Computed values

r²SCAN predicts that an O atom (bonded to 1 Ga and 2 Zn at 1.82 to 1.99 Å) in amorphous In-Ga-Zn-O (In:Ga:Zn = 5:1:6) (undefected host, quenched structure no. 2) (remark: such values missed their lab check; a learned potential made the glass) has a ¹⁷O C_Q of -2.84 MHz and a quadrupolar asymmetry of 0.66.

r2SCAN with semicore states gives an O atom (bonded to 2 In and 2 Zn at 1.90 to 2.27 Å) in amorphous In-Ga-Zn-O (In:Ga:Zn = 4:2:3) (undefected host, quenched structure no. 1) (remark: such values missed their lab check; a learned potential made the glass; the sign means little, as η is near 1) a ¹⁷O C_Q of -1.25 MHz.

HSE06 on r2SCAN geometries predicts that an O atom (bonded to 2 In and 1 Ga; 3.14 Å from the defect) at interstitial H (charge -1; as a hydroxyl; nearest metals Ga at 2.6 Å, In at 2.9 Å, In at 3.0 Å, Ga at 3.8 Å and Zn at 3.8 Å) in amorphous InGaZnO4 of low density (4.75 g/cm³) (remark: such values missed their lab check; a learned potential made the glass; metals trap two of the electrons, and in HSE06 such forms are almost never as stable as charge +1) has a ¹⁷O C_Q of 5.98 MHz.

r²SCAN gives an O atom (bonded to 3 In; 3.30 Å from the defect) at an O vacancy holding one H (charge +1; as H on metal; the missing O was bonded to 2 In and 1 Ga; nearest metals In at 2.0 Å, In at 2.1 Å, Ga at 2.8 Å, In at 3.1 Å and Ga at 3.2 Å) in In-Ga-O in the amorphous phase (In:Ga at. ratio 2:1) (remark: such values missed their lab check; a learned potential made the glass; includes a lasting rearrangement of the glass) a ¹⁷O C_Q of 6.40 MHz and a quadrupolar asymmetry of 0.28.

LAK on r2SCAN geometries gives an O atom (bonded to 2 Ga and 1 Zn; 3.13 Å from the defect) at an O vacancy holding one H (charge +1; as H on metal; the missing O was bonded to 2 Ga and 1 Zn; nearest metals Ga at 1.8 Å, Zn at 2.2 Å, Ga at 2.8 Å, Ga at 3.1 Å and Ga at 3.3 Å) in Ga-Zn-O in the amorphous phase (Ga:Zn at. ratio 2:1) (remark: such values missed their lab check; a learned potential made the glass) a ¹⁷O C_Q of 4.37 MHz.

r²SCAN predicts that an O atom (bonded to 1 Ga and 3 Zn at 1.84 to 2.13 Å) in amorphous In-Ga-Zn-O (In:Ga:Zn = 1:3:6) (undefected host, quenched structure no. 1) (remark: such values missed their lab check; a learned potential made the glass) has a ¹⁷O C_Q of 2.66 MHz and a quadrupolar asymmetry of 0.53.

r²SCAN predicts that an O atom (of a hydroxyl; neighbours Ga at 1.88 Å (which has 4 O), Zn at 1.97 Å (4 O), Zn at 2.39 Å (5 O); H at 0.981 Å; 0.98 Å from the defect) at interstitial H (charge +1; as a hydroxyl; nearest metals Ga at 2.3 Å, Zn at 2.4 Å, Zn at 2.7 Å, Zn at 2.7 Å and Ga at 3.2 Å) in amorphous In-Ga-Zn-O (In:Ga:Zn = 1:3:2) (remark: such values missed their lab check; a learned potential made the glass; the sign means little, as η is near 1) has a ¹⁷O C_Q of 5.46 MHz and a quadrupolar asymmetry of 0.98.

r²SCAN gives an O atom (bonded to 2 In and 1 Ga at 1.86 to 2.24 Å) in amorphous In-Ga-Zn-O (In:Ga:Zn = 5:1:3) (undefected host, quenched structure no. 2) (remark: such values missed their lab check; a learned potential made the glass) a ¹⁷O C_Q of 4.37 MHz and a quadrupolar asymmetry of 0.42.

r²SCAN predicts that an O atom (bonded to 4 Zn at 1.94 to 1.97 Å) in In-Zn-O in the amorphous phase (In:Zn at. ratio 1:1) (undefected host, quenched structure no. 1) (remark: such values missed their lab check; a learned potential made the glass) has a ¹⁷O C_Q of 1.97 MHz and a quadrupolar asymmetry of 0.68.

r²SCAN gives an O atom (bonded to 2 In and 1 Ga; 3.97 Å from the defect) at an O vacancy (charge 0; the missing O was bonded to 3 In; nearest metals In at 1.7 Å, In at 2.0 Å, In at 2.1 Å, In at 3.7 Å and In at 3.7 Å) in In-Ga-O in the amorphous phase (In:Ga at. ratio 3:1) (remark: such values missed their lab check; a learned potential made the glass; the structure isn't a minimum in HSE06; it may ionize in a larger cell) a ¹⁷O C_Q of 5.90 MHz and a quadrupolar asymmetry of 0.16.

r²SCAN predicts that an O atom (bonded to 1 In, 1 Ga and 2 Zn; 3.40 Å from the defect) at an O vacancy (charge 0; the missing O was bonded to 1 In, 1 Ga and 1 Zn; nearest metals Ga at 1.5 Å, Zn at 1.6 Å, In at 2.2 Å, Zn at 3.3 Å and Zn at 3.4 Å) in amorphous In-Ga-Zn-O (In:Ga:Zn = 2:1:2) (remark: such values missed their lab check; a learned potential made the glass) has a ¹⁷O C_Q of 1.67 MHz and a quadrupolar asymmetry of 0.89.

LAK on r2SCAN geometries gives an O atom (bonded to 4 In at 2.13 to 2.28 Å) in a-In2O3 (undefected host, quenched structure no. 1) (remark: such values missed their lab check; a learned potential made the glass) a ¹⁷O C_Q of -0.99 MHz.

r²SCAN gives an O atom (bonded to 3 In and 1 Ga; 3.01 Å from the defect) at an O vacancy holding one H (charge +1; as H on metal; the missing O was bonded to 1 In and 2 Ga; nearest metals Ga at 1.7 Å, In at 2.2 Å, Ga at 2.8 Å, In at 3.4 Å and Ga at 3.6 Å) in In-Ga-O in the amorphous phase (In:Ga at. ratio 1:1) (remark: such values missed their lab check; a learned potential made the glass; includes a lasting rearrangement of the glass) a ¹⁷O C_Q of 3.02 MHz and a quadrupolar asymmetry of 0.61.

LAK on r2SCAN geometries gives an O atom (bonded to 2 In and 2 Zn; 3.35 Å from the defect) at interstitial H (charge +1; as a hydroxyl; nearest metals Zn at 2.3 Å, Ga at 2.4 Å, Zn at 2.7 Å, In at 2.8 Å and Ga at 2.9 Å) in amorphous In-Ga-Zn-O (In:Ga:Zn = 3:1:2) (remark: such values missed their lab check; a learned potential made the glass) a ¹⁷O C_Q of -2.49 MHz.

r²SCAN gives an O atom (bonded to 1 Ga and 3 Zn at 1.88 to 2.15 Å) in amorphous In-Ga-Zn-O (In:Ga:Zn = 1:1:2) (undefected host, quenched structure no. 4) (remark: such values missed their lab check; a learned potential made the glass) a ¹⁷O C_Q of 2.62 MHz and a quadrupolar asymmetry of 0.18.

HSE06 on r2SCAN geometries gives an O atom (bonded to 3 In and 1 Zn; 3.46 Å from the defect) at interstitial H (charge -1; as a hydroxyl; nearest metals Zn at 2.6 Å, In at 2.7 Å, In at 2.8 Å, In at 3.0 Å and Ga at 3.2 Å) in amorphous In-Ga-Zn oxide (In:Ga:Zn = 2:2:1) (remark: such values missed their lab check; a learned potential made the glass; metals trap two of the electrons, and in HSE06 such forms are almost never as stable as charge +1; includes a lasting rearrangement of the glass) a ¹⁷O C_Q of -3.85 MHz.

HSE06 on r2SCAN geometries predicts that an O atom (bonded to 1 In and 3 Zn; 2.70 Å from the defect) at an O vacancy (charge 0; the missing O was bonded to 2 In and 2 Zn; nearest metals Zn at 1.6 Å, In at 2.0 Å, Zn at 2.2 Å, In at 2.6 Å and Zn at 2.7 Å) in In-Zn-O in the amorphous phase (In:Zn at. ratio 1:3) (remark: such values missed their lab check; a learned potential made the glass; it may ionize in a larger cell) has a ¹⁷O C_Q of 2.04 MHz.

HSE06 on r2SCAN geometries gives an O atom (bonded to 3 In and 1 Ga at 1.86 to 2.59 Å) in amorphous In-Ga-Zn oxide (In:Ga:Zn = 4:1:1) (defect-free, quenched sample 4) (remark: such values missed their lab check; a learned potential made the glass) a ¹⁷O C_Q of -3.39 MHz.